DFT results

tantalum/zinc sulfide (110) | r2SCAN with HSE06 band edges (remark: this method failed a lab check: a barrier's change between two contacts on one III–V crystal; this method failed a lab check: a barrier's change between two nitrides or other such compounds on Si or Ge) | n-SBH 0.814 eV | p-SBH 2.54 eV; vs measured: Ta on ZnS: Schottky barrier for electrons = 1.1 eV (300 K, n-type, highest reported value)